First-principles data

Q: What does PBE+D3(BJ) give for the point defect Vac_In⁰ (site 1 of 2) in indium monosulfide [#187] (In-rich chemical potentials, 32 atoms per supercell, biaxial ε∥ = +3% in (0001))?
A: The formation energy E_f is 3.08 eV.

Q: What does PBEsol give for Cd substituting for In (next to 1 As and 3 P) in In3GaP3As [Pmm2] (8.33% Cd)?
A: The unit-cell edge length a is 4.091 angstrom, the unit-cell edge length b is 8.217 angstrom, the cell parameter along the c axis is 5.833 angstrom, the average distance from the dopant site to its 4 nearest neighbors is 2.540 angstrom and the change in average atomic volume is -0.350 %.

Task: estimate the SCAN result for the point defect F_i⁰ in rock-salt lead selenide [#225] (periodic cell with 32 atoms).
Answer: computed largest energy gap near the Fermi level 0.660 eV and computed E_LUMO − E_HOMO 0.000 eV
Experimentally, undoped PbSe (NaCl type, Fm-3m) has a band gap of 0.26 eV (at L).

Q: What does r²SCAN give for a sheet of TaMoSe3S?
A: The computed bandgap energy is 0.00 eV.

Q: What does PBE give for the (10-10) face of MgAu2Al [#194] (11.5 Å thick)?
A: The E_surf is 1.27 J/m^2.

Task: estimate the LDA result for the point defect Br_S in copper disulfide [#205] (1 out of 16).
Answer: DOS within ~0.4 eV of EF 0.470 states/eV per atom

Q: What does PBE give for the (100) face of LaZnSbO [#129] (8.5 Å thick)?
A: The E_surf is 0.60 J/m^2.

Q: What does PBEsol give for the (11-20) face of TiMoN2 [#187] (5.7 Å thick)?
A: The nearest-neighbor distance averaged over all atoms is 2.032 angstrom, the extent of the slab's atomic coordinates along the surface normal is 4.160 angstrom and the shortest interatomic contact is 1.972 angstrom.